Computed values

When wz-GaN with a cation-site Y concentration of 33.3% ((0001) film at -2% biaxial strain, one quasi-random Ga32Y16N48 cell, lowest unconstrained path found for polarization reversal in 48 formula units) is calculated with r2SCAN (remark: not checked against measurements), the switching barrier E_b is 45.6 meV per formula unit. When polar orthorhombic HfO2 (space group 29) with a cation-site Sn fraction of 3.12% (stress-free, one quasi-random Hf31SnO64 cell, uniform polarization reversal through the tetragonal structure) is calculated with LDA (remark: not checked against measurements), the switching barrier E_b is 75.7 meV per formula unit, the ΔE(reversed − initial), same dopant site occupancy is 0.0 meV per formula unit and the c-axis spontaneous polarization, half the polarization change on switching is 56.2 μC/cm2. When boron-doped wurtzite AlN (16.7% of cation sites) with dopants filling consecutive basal planes in turn (stress-free, Al40B8N48 cell, uniform polarization reversal through the layered hexagonal structure) is calculated with PBEsol (remark: not checked against measurements), the switching barrier E_b is 331.7 meV per formula unit and the ΔE(reversed − initial), same dopant site occupancy is -0.1 meV per formula unit. When polar orthorhombic (Pca21) HfO2 with Ba on 3.12% of the cation sites and compensating vacancies on 1.56% of the O sites ((111) film at +2% biaxial strain, one quasi-random Hf31BaO63 cell, lowest unconstrained path found for polarization reversal in 32 formula units) is calculated with r2SCAN+rVV10 (remark: not checked against measurements), the switching barrier E_b is 34.2 meV per formula unit. We ran PBEsol on polar orthorhombic (Pca2_1) Hf0.5Zr0.5O2, Gd on 6.25% of cation sites, Si on 3.12% of cation sites, compensating O vacancies on 1.56% of O sites (stress-free, one quasi-random Zr15Hf14Gd2SiO63 cell, lowest unconstrained path found for polarization reversal in 32 formula units) (remark: not checked against measurements) and found that its switching barrier E_b is 22.7 meV per formula unit. When polar orthorhombic ZrO2 (space group 29) with a cation-site Si fraction of 6.25% ((111) film at +1% biaxial strain, one quasi-random Zr30Si2O64 cell, uniform polarization reversal with the polar and spacer layers swapping roles) is calculated with r2SCAN+rVV10 (remark: not checked against measurements; the polar phase is strongly distorted), the switching barrier E_b is 20.6 meV per formula unit, the ΔE(reversed − initial), same dopant site occupancy is 0.0 meV per formula unit, the c-axis spontaneous polarization, half the polarization change on switching is 38.2 μC/cm2 and the OOP spontaneous polarization is 22.0 μC/cm2. When polar orthorhombic HfO2 (space group 29) with a cation-site Te fraction of 12.5% (stress-free, one quasi-random Hf28Te4O64 cell, uniform polarization reversal with the polar and spacer layers swapping roles) is calculated with r2SCAN+rVV10 (remark: not checked against measurements), the switching barrier E_b is 102.0 meV per formula unit, the ΔE(reversed − initial), same dopant site occupancy is 7.7 meV per formula unit and the c-axis spontaneous polarization, half the polarization change on switching is 43.8 μC/cm2. We ran PBEsol on polar orthorhombic (Pca21) ZrO2 with Y on 6.25% of the cation sites and compensating vacancies on 1.56% of the O sites ((001) film at -3% biaxial strain, one quasi-random Zr30Y2O63 cell, lowest unconstrained path found for polarization reversal in 32 formula units) (remark: not checked against measurements; the path passes a structure below both polar states) and found that its switching barrier E_b is 24.9 meV per formula unit. When wz-Al0.67Sc0.33N with a cation-site In concentration of 4.17% (stress-free, one quasi-random Al30Sc16In2N48 cell, lowest unconstrained path found for polarization reversal in 48 formula units) is calculated with r2SCAN+rVV10 (remark: not checked against measurements), the switching barrier E_b is 66.9 meV per formula unit. When polar orthorhombic ZrO2 (space group 29) with a cation-site Ti fraction of 6.25% ((111) film at +2% biaxial strain, one quasi-random Zr30Ti2O64 cell, uniform polarization reversal with oxygen crossing the cation planes, through Pbcm) is calculated with r2SCAN (remark: not checked against measurements), the switching barrier E_b is 162.9 meV per formula unit, the ΔE(reversed − initial), same dopant site occupancy is 6.7 meV per formula unit and the c-axis spontaneous polarization, half the polarization change on switching is 77.1 μC/cm2. We ran r2SCAN+rVV10 on polar orthorhombic (Pca21) HfO2 with La on 3.12% of the cation sites, Gd on 3.12% of the cation sites and compensating vacancies on 1.56% of the O sites (stress-free, one quasi-random Hf30LaGdO63 cell, uniform polarization reversal with the polar and spacer layers swapping roles) (remark: not checked against measurements; another path to the same state is lower) and found that its switching barrier E_b is 92.5 meV per formula unit. When wurtzite ZnO with titanium substituted on 2.08% of cation sites and a compensating cation-vacancy concentration of 2.08% of cation sites (stress-free, one quasi-random Zn46TiO48 cell, uniform polarization reversal through the layered hexagonal structure) is calculated with HSE06 on r2SCAN+rVV10 geometries (remark: not checked against measurements), the switching barrier E_b is 111.2 meV per formula unit.